Calculations on the band of the Si-O stretch of OH bonded to La and Si (mixed with the Si-O stretch of OH bonded to Si; the lower in wavenumber of 2 such; one mode per cell) at the reacting site after the step La-O-H* + HfCl4 → La-O-HfCl3* + HCl (earlier: LaCp3 binds at O-H and loses Cp as CpH, then H2O replaces the grafted group's Cp with OH, releasing CpH (twice)) on α-cristobalite SiO2(101) with a single-silanol density of 4.9 nm⁻² (supercell cross-section 1.6 nm²) with r2SCAN+rVV10 (remark: the product may have lower forms) yield an average bond length for the stretching mode of 1.644 angstrom, a Cartesian interatomic force constant along the bond of 23.9 eV/Å² and a fraction of the band's vibrational character from the assigned motion of 48 %.